r2SCAN+rVV10//rev-vdW-DF2 predicts that the loss of one I atom from adsorbed SiI₂CH₂CHCH₂ to the Ni/Si-terminated NiSi(111) surface, leaving SiICH₂CHCH₂* and I* (remark: not checked against measurements; the surface itself rearranges) has a reaction energy E_rxn, non-interacting separate adsorbates of -0.66 eV.
r2SCAN+rVV10//rev-vdW-DF2 predicts that the reaction SiH3Cl* → SiH3* + Cl* on Si-terminated tetragonal MoSi2(112) (remark: not checked against measurements) has a reaction energy E_rxn, non-interacting separate adsorbates of -1.32 eV.
r2SCAN+rVV10//rev-vdW-DF2 gives the reaction Mo(EtCp)* → Mo(cyclo[C(CHCH3)CHCHCHCH])* + H* on Mo(110) (remark: this method puts whole depositions too far uphill) a reaction energy E_rxn, non-interacting separate adsorbates of -0.76 eV.
RPBE//rev-vdW-DF2 gives the reaction SiH2Cl* → SiH2* + Cl* on Ru(0001) (remark: not checked against measurements) a reaction energy E_rxn, non-interacting separate adsorbates of -0.24 eV.
optB88-vdW//r2SCAN+rVV10 gives the reaction OH* + Hacac → acac* + H2O (Hacac = acetylacetone (enol)) on amorphous MoO₃ with an OH density of 4.1 nm⁻², as a model of native Mo oxide (1.46 nm² cell) (remark: not checked against measurements; one patch of a glass that a learned potential made) an adsorbed-product state energy with respect to the isolated reactants of -0.70 eV, a reaction energy to the fully separated products, referenced to the separated reactants of 0.58 eV, a net reaction energy with reactants and products at infinite separation and the surface annealed of -0.25 eV and an E_des of the gaseous product of 1.28 eV.
RPBE//rev-vdW-DF2 predicts that CH₂CHCH₂NC* -> CH₂CHCHNC* + H* on δ-Ni₂Si(100) with Ni termination, in the b < a < c setting (remark: not checked against measurements) has a reaction energy E_rxn, non-interacting separate adsorbates of 0.46 eV.
optB88-vdW//rev-vdW-DF2 predicts that Co(CH₂CHCH₂)(CO)₃* + H* → Co(CO)₃* + CH₃CHCH₂* on CoAl(110) (Al/Co termination) (remark: this method puts whole depositions too far uphill) has a reaction energy E_rxn, non-interacting separate adsorbates of -2.79 eV.
optB88-vdW//rev-vdW-DF2 predicts that breakdown of CH₃NH₂ already adsorbed on Co/Si-terminated CoSi(100) into CH₃* and NH₂* (remark: not checked against measurements) has a reaction energy E_rxn, non-interacting separate adsorbates of -0.36 eV.
ωB97M-V//r2SCAN+rVV10 predicts that the reaction O-H* + SiMe3(NMe2) → O-SiMe3* + HNMe2 (SiMe3(NMe2) = (dimethylamino)trimethylsilane) on a-SiO₂ with an OH site density of 4.1 sites/nm² (1.45 nm² cell) (remark: not checked against measurements; one patch of a glass that a learned potential made; the slab has a lower form) has an adsorbed-product state energy with respect to the isolated reactants of -1.50 eV, a reaction energy to the fully separated products, referenced to the separated reactants of -0.94 eV, a net reaction energy with reactants and products at infinite separation and the surface annealed of -1.05 eV and an E_des of the gaseous product of 0.56 eV.
r2SCAN+rVV10//rev-vdW-DF2 predicts that the conversion of adsorbed H₂O and adsorbed fluorine into adsorbed HF and adsorbed OH on Cu(111) (remark: not checked against measurements) has a reaction energy E_rxn, non-interacting separate adsorbates of 0.34 eV.
rev-vdW-DF2 on r2SCAN+rVV10 geometries predicts that the reaction Si-OH + H2 → Si-H + H2O of one molecule with one Si-OH bond in amorphous SiO₂ containing one OH for every six silicon atoms (simulated as Si₃₆O₇₅H₆) (mean over 3 typical bonds) (remark: the same calculation in r2SCAN+rVV10 missed its lab check on reaction energies; the glass is a bond-switching model) has a reaction energy (relative to the gas-phase molecule and pristine glass, by-product in the gas phase, negative if exothermic) of 1.10 eV.
r2SCAN+rVV10//rev-vdW-DF2 gives C₂H₆(a) → C₂H₅(a) + H(a) on the Al-terminated (110) face of Al₃Ti (remark: not checked against measurements) a reaction energy E_rxn, non-interacting separate adsorbates of 0.57 eV.
RPBE//rev-vdW-DF2 gives the reaction CNH2* → CNH* + H* on Ru/Si-terminated CsCl-type RuSi(110) (remark: not checked against measurements) a reaction energy E_rxn, non-interacting separate adsorbates of -0.07 eV.
rev-vdW-DF2//r2SCAN+rVV10 predicts that the etch step (*N)2SiF2 + H(g) → (*N)SiF2• + *NH (H• breaking the Si-N back bond, from the N side; once the site has reacted with 1 HF; the site also has a dative bond to *NH2) on β-Si₃N₄(0001) surface with 6.0 NH₂ and 6.0 NH groups per nm² (1.50 nm² cell) (remark: not checked against measurements; its electronic state is in doubt) has a reaction energy from the separated reactants to the product of -0.28 eV.
r2SCAN+rVV10 predicts that the reaction B-N + H2 → B-H + H-N of one molecule with one B-N bond in amorphous sp²-bonded BN (at one 1.51 Å bond picked for a low transition state and for a low product, with the attacked B bonded to 3 N, and the leaving N to 3 B at angles of 105° and 135° to the bond) (remark: this method missed its lab check on reaction energies; the glass is a bond-switching model) has a ΔrE relative to the infinitely separated molecule and glass, negative if exoergic of -2.57 eV.
RPBE//rev-vdW-DF2 gives the reaction CH3CHCH* → CH3CCH* + H* on Al/Sc-terminated Al3Sc(111) (remark: not checked against measurements) a reaction energy E_rxn, non-interacting separate adsorbates of -0.11 eV.
r2SCAN+rVV10//rev-vdW-DF2 gives the reaction Ti(CH3CH(CH3)O)(NH2)* → Ti(CH3CH(CH3)O)* + NH2* on N/Ti-terminated TiN(100) (remark: this method puts whole depositions too far uphill) a reaction energy E_rxn, non-interacting separate adsorbates of 1.91 eV.
HSE06-D3(BJ)//r2SCAN+rVV10 gives the etch step (*Si)2SnF2 + F2(g) → (*Si)SnF3 + *SiF (F2 breaking the Sn-Si back bond; once the site has reacted with 1 F2; Sn in place of the reacting Si atom) on Si(100)-(2×1), with one F on each dimer atom (1.18 nm² cell) (remark: not checked against measurements) a reaction energy from separated reactants to product of -6.15 eV.
optB88-vdW//rev-vdW-DF2 predicts that the bond scission of adsorbed SiCl₂SiCl₃ that gives SiCl₃* and SiCl₂* on the Si-terminated (110) surface of Mo₃Si (remark: not checked against measurements) has a reaction energy E_rxn, non-interacting separate adsorbates of -0.53 eV.
r2SCAN+rVV10//rev-vdW-DF2 gives the reaction NH2* → NH* + H* on Rh(111) (remark: not checked against measurements; the slab's lower magnetic state isn't used) a reaction energy E_rxn, non-interacting separate adsorbates of -0.34 eV.
optB88-vdW//r2SCAN+rVV10 predicts that the reaction Mo(CO)6 → Mo(CO)5* + CO at a full inhibitor layer of hexafluoroacetylacetone (enol) (bound by Hhfac + OH* → C5HO2F6* + H2O; 2.7 per nm²), less one molecule per cell, on a-Al₂O₃ with an OH site density of 7.2 sites/nm² (1.11 nm² cell) (remark: not checked against measurements; one patch of a glass that a learned potential made; the slab has a lower form) has an adsorbed-product state energy with respect to the isolated reactants of 0.96 eV and a reaction energy to the fully separated products, referenced to the separated reactants of 0.80 eV.
RPBE//rev-vdW-DF2 gives the reaction cyclo[CH2CH2CH2CHCHCH]* → chd* + H* on Al-terminated γ-TiAl(110) (chd: 1,3-cyclohexadiene) (remark: not checked against measurements) a reaction energy E_rxn, non-interacting separate adsorbates of 0.32 eV.
RPBE//rev-vdW-DF2 predicts that the reaction CH3N(C)CH2* + O* → CH3N(C)CH* + OH* on Ni(111) (remark: not checked against measurements) has a reaction energy E_rxn, non-interacting separate adsorbates of 0.40 eV.
HSE06-D3(BJ)//r2SCAN+rVV10 with a CCSD(T) cluster correction predicts that the reaction GeH2(g) → GeH2* (addition to dangling bonds; the Ge atom bridges the two sites) at two bonded surface atoms (bare Ge and bare Ge) on otherwise H-covered Si(110) (1.25 nm² cell) (remark: not checked against measurements) has a reaction energy relative to the separated reactants of -2.30 eV.